Simulation summary

HCl-induced Zr–O bond scission in Zr(OH)3-OSi(OH)3 (a cluster representing zirconium silicate) in water, reactants plus 3 explicit H2O, preformed etchant complex conc. 1 M, incoming group attaches to the metal first
functional: LC-ωPBE-D3(BJ)/SMD//B3LYP-D4
remark: this method missed its lab check; includes the metal's uptake of water; the metal may hold too few waters; forms with a further bridge, which can be much lower, were left out
Gibbs free energy of TS2 (2 H transfers) relative to the separated reactants at 25 °C: -34.3 kJ/mol

wet-etch step in which H3PO4 in water breaks the Sn-O bond of the SnO2 cluster model Sn(OH)3-OSn(OH)3, 2 additional explicit water molecules, 1 M etchant, pathway in which the metal first binds the incoming group
functional: r²SCAN-D4/SMD//B3LYP-D4
remark: this method missed its lab check; no saddle was found, so a constrained structure stands in for it; includes the metal's uptake of water; the metal may hold too few waters; forms with a further bridge, which can be much lower, were left out
ΔG of TS2 vs. separated reactants (Sn–O formation, 25 °C): -108.6 kJ/mol
Gibbs free energy of TS3 (Sn-O bond cleavage) relative to the separated reactants at 25 °C: -75.2 kJ/mol